First-principles data

[r2SCAN] Heusler ScPt2Al, (211)-oriented surface: surface energy σ = 1.47 J/m^2